Computed values

crystal	space group	case	method	density of states at the Fermi level [states/(eV atom)]
cubic wolfram	No. 229	randomly distributed Ta_W substitutional defects, concentration of 25.0 per 100 host sites	LDA on PBEsol geometries	0.39